With r2SCAN + T-matrix and Boltzmann transport, we obtain for Er replacing Si (Er_Si) in 4H-SiC (4H, Si(k) site, q = -1, free-carrier scattering neglected, directionally averaged) (remark: this method missed its lab check on dopants that give free carriers; the defect's scattering is probably a little low; rough, as it's largely extrapolated to long waves) a κL at 300 K with 1 × 10²¹ defects/cm³ of 37.6 W/mK.